DFT results

- Cu3O5Sr2 (Cmmm, orthorhombic), Ca-on-Sr substitution, on 1 of 8 sublattice sites: DFT-PBEsol ΔE_sub -0.09 eV
- CaO8V2Zr (I-4m2, tetragonal), Hf-on-vanadium substitution (site 1 of 2), on 1 of 6 sublattice sites: DFT-r2SCAN ΔE_sub 1.23 eV